crystal & space group & case & method & remark & result \\
\hline
CaF$_{2}$ (calcium difluoride) & No. 225 & (100) slab, fluorite-type structure, 16.3 Å slab, with a stepped cut in a cell of 3.84 × 7.69 Å, for the Ca atom 1.10 Å below the outermost atom & r²SCAN & may depend on the slab's thickness & QTAIM atomic charge 1.70 e; minimum Ca-F distance 2.214 Å \\
TiB$_{2}$ (titanium diboride) & No. 191 & (10$\bar{1}$0) slab, AlB2-type structure, 15.7 Å slab, with a stepped cut in a cell of 3.02 × 6.45 Å, for the B atom 1.56 Å below the outermost atom & r²SCAN & r2SCAN probably overstates the clean faces' magnetism & QTAIM atomic charge -0.62 e; d$_{min}$(B-B) 1.716 Å \\